DFT results

At the transition-state theory on rev-vdW-DF2//r²SCAN+rVV10 level, the reaction [C8H17S]* + Hf(NMe2)4 → NMe2* + [C8H17S]Hf(NMe2)3 (Hf(NMe2)4 = tetrakis(dimethylamido)hafnium) at a full inhibitor layer of 1-octanethiol (bound by OctSH → C8H17S* + ½ H2; 6.1 per nm²) on bare W(110) (1.48 nm² cell, gas at 10 Pa) (remark: not checked against measurements; an inhibitor lifts off the surface, over an unknown barrier; from a constrained structure, not a true saddle; with estimated vibrations) shows an activation energy of the reaction from the adsorbed state, from the local Arrhenius slope at 250 °C of 10.70 eV, a base-10 logarithm of the unimolecular rate constant from the adsorbed state in s⁻¹ at 250 °C of -94.6 and a log10 of the reactive sticking probability at 250 °C of -110.6.

According to transition-state theory on HSE06-D3(BJ)//r²SCAN+rVV10, the reaction Ru(EtCp)* + H2 → RuH* + EtCpH on amorphous HfO2 surface with an OH density of 6.7 nm⁻² and chemisorbed O-Ru(EtCp)* formed when Ru(EtCp)(dmpd) reacts at O-H* and releases Hdmpd (cell footprint 1.19 nm², gas pressure set to 10 Pa) (remark: not checked against measurements; from a constrained structure, not a true saddle; one patch of a glass that a learned potential made; the reference surface relaxed to a lower form; with estimated vibrations) has an activation energy of the reaction from the adsorbed state, from the local Arrhenius slope at 250 °C of 0.74 eV, a base-10 logarithm of the unimolecular rate constant from the adsorbed state in s⁻¹ at 250 °C of 5.7 and a log10 of the reactive sticking probability at 250 °C of -28.4.

At the transition-state theory on r²SCAN+rVV10 level, the reaction Ru(tmm)(CO)3 → Ru(tmm)(CO)2* + CO* (Ru(tmm)(CO)3 = tricarbonyl(trimethylenemethane)ruthenium) on bare Cu(111) slab (cell footprint 0.88 nm², gas pressure set to 10 Pa) (remark: this method missed its lab check on sticking probabilities; a lower, reacted state exists; an approximate top, which may be no true saddle) shows an activation energy of the reaction from the adsorbed state, from the local Arrhenius slope at 250 °C of 0.09 eV, a log10 of the attempt frequency for reaction from the adsorbed state in s⁻¹ at 250 °C of 13.4, a base-10 logarithm of the unimolecular rate constant from the adsorbed state in s⁻¹ at 250 °C of 12.5, a log10(k_rev/s⁻¹) at 250 °C of 2.1 and a log10 of the forward turnover frequency in s⁻¹ at 250 °C, neglecting the reverse reaction of 4.1.

At the transition-state theory on optB88-vdW//r²SCAN+rVV10 level, the reaction [C2H3O2]* + Ru(cymene)(chd) → [C2H3O2]Ru(cymene)* + chd (Ru(cymene)(chd) = (1,3-cyclohexadiene)(p-cymene)ruthenium) at a full inhibitor layer of acetic acid (bound by AcOH → C2H3O2* + ½ H2; 5.6 per nm²), less one molecule per cell, on clean TiN(100) (cell footprint 1.78 nm², gas pressure set to 10 Pa) (remark: not checked against measurements; a higher saddle may lie on the way; from a constrained structure, not a true saddle; with estimated vibrations) shows an activation energy of the reaction from the adsorbed state, from the local Arrhenius slope at 250 °C of 3.66 eV, a base-10 logarithm of the unimolecular rate constant from the adsorbed state in s⁻¹ at 250 °C of -22.7 and a log10 of the reactive sticking probability at 250 °C of -30.5.